Simulation summary

HSE06 predicts that TiZrThO<sub>6</sub>(010) in Cm (7.8 Å film) has a calculated minimum direct band gap of 5.076 eV. HSE06 predicts that ZnLiKO<sub>2</sub>(110) in C2/m (9.4 Å film) has a valence band maximum below the vacuum level of 4.48 eV.